Computed values

Crystal, Symmetry, Case, Theory, Result
La4Sc, -, "(110)-oriented film, approximately 8 Å thick, {100} in cubic notation", DFT-PBEsol, electronic density of states near the Fermi level (within about 0.2 eV) 1.771 states/eV per atom
Sc3C2, P-3m1, "neutral Sc monovacancy (3-fold site), cell size N_atoms = 35", DFT (LDA), electronic density of states near the Fermi level (within about 0.4 eV) 0.459 states/eV per atom